DFT results

Q: What does a learned potential, quasi-harmonic to first order, on a structure that the potential relaxed and DFT didn't give for NaCu₅S₃ [P6₃22]?
A: The mean linear thermal expansivity at 300 K calculated with a machine-learned force field (MLFF) is 28.4 10⁻⁶/K, the mean Grüneisen constant at 300 K using a machine-learned force field is 1.23, the (∂P/∂T)_V at 300 K from a machine-learned interatomic potential is 2.88 MPa/K, the linear thermal expansion coefficient along the a axis at 300 K from a machine-learning potential is 33.8 10⁻⁶/K, the αb (300 K, MLIP) is 33.8 10⁻⁶/K and the linear thermal expansion coefficient αc at 300 K calculated with a machine learning interatomic potential is 17.5 10⁻⁶/K.

Q: What does DFT (r2SCAN) give for Pb₃SnSiS₇ [P6₃] (temperature: 300)?
A: The highest principal lattice thermal conductivity (LTC) at 300 K from an r2SCAN phonon BTE calculation is 0.74 W/m-K, the isotropic average of the lattice thermal conductivity tensor at 300 K without isotopic disorder (phonon Boltzmann equation, r2SCAN meta-GGA) is 0.52 W/m-K, the relative weight of four-phonon processes in the scattering of heat-conducting phonons at 300 K (r2SCAN Boltzmann transport) is 20 %, the mean free path above which phonons carry half of the heat at 300 K (Boltzmann transport, r²SCAN) is 2.9 nm, the r2SCAN phonon thermal conductivity in the a direction at 300 K from Boltzmann transport theory is 0.38 W/m-K and the κ_lat,b (300 K, BTE, r2SCAN) is 0.38 W/m-K.

Q: What does r2SCAN, of the electrons alone give for ordered PbBr₀.₅Cl₁.₅ [Pn-3m]?
A: The double refraction is 0.000 and the refraction index is 2.123.

Q: What does r2SCAN+rVV10, for the best-conducting or the mean polarisation give for 3R-TaSe₂?
A: The interband onset energy (interband ε₂ = 1, best-conducting or average polarisation) is 1.24 eV and the lowest plasmon excitation energy (polarization-averaged or polarized along the best-conducting direction) is 0.70 eV.